Computed values

Crystal; Space group; Functional; Formation energy [eV per atom]
Mg2TcN3; P-1; DFT (r2SCAN); -0.71